Simulation summary

Calculations on Na4SnO3 [Cc] with r2SCAN with spin–orbit coupling yield a bandgap (r2SCAN, SOC included) of 2.13 eV. With r2SCAN with spin–orbit coupling, we obtain for CdAl2I8 [C2/m] a bandgap (r2SCAN, SOC included) of 2.52 eV.